With LAK on r2SCAN geometries, we obtain for a Zn atom (bonded to 4 O; 2.64 Å from the defect) at an O vacancy holding one H (charge -1; as H on metal; the missing O was bonded to 2 In and 1 Ga; nearest metals Ga at 1.5 Å, In at 1.8 Å, In at 2.3 Å, Zn at 3.1 Å and Zn at 3.2 Å) in a-InGaZnO4 obtained at a quenching rate of 3 K ps⁻¹ (remark: such values missed their lab check; a learned potential made the glass; it may ionize in a larger cell; metals trap two of the electrons, and in HSE06 such forms are almost never as stable as charge +1) a ⁶⁷Zn quadrupolar coupling constant C_Q of -21.5 MHz. Calculations on a Zn atom (bonded to 4 O at 1.97 to 2.06 Å) in In-Ga-Zn oxide (amorphous, 1:3:6 metal atomic ratio) (defect-free, quenched sample 1) with HSE06 on r2SCAN geometries (remark: such values missed their lab check; a learned potential made the glass) yield a ⁶⁷Zn quadrupolar coupling constant C_Q of 22.7 MHz. Calculations on a Zn atom (bonded to 4 O; 3.57 Å from the defect) at interstitial H (charge -1; as a hydroxyl; nearest metals Zn at 2.2 Å, Zn at 2.4 Å, Zn at 2.4 Å, Ga at 2.6 Å and In at 2.9 Å) in In-Ga-Zn oxide (amorphous, 1:1:4 metal atomic ratio) with HSE06 on r2SCAN geometries (remark: such values missed their lab check; a learned potential made the glass; it may ionize in a larger cell; metals trap two of the electrons, and in HSE06 such forms are almost never as stable as charge +1) yield a ⁶⁷Zn quadrupolar coupling constant C_Q of 18.2 MHz. Calculations on a Zn atom (bonded to 4 O; 3.21 Å from the defect) at an O vacancy (charge 0; the missing O was bonded to 1 In and 2 Ga; nearest metals In at 1.5 Å, Ga at 1.7 Å, Ga at 2.8 Å, Zn at 3.2 Å and Zn at 3.3 Å) in amorphous In-Ga-Zn oxide (In:Ga:Zn = 2:1:1) with LAK on r2SCAN geometries (remark: such values missed their lab check; a learned potential made the glass) yield a ⁶⁷Zn quadrupolar coupling constant C_Q of 28.7 MHz.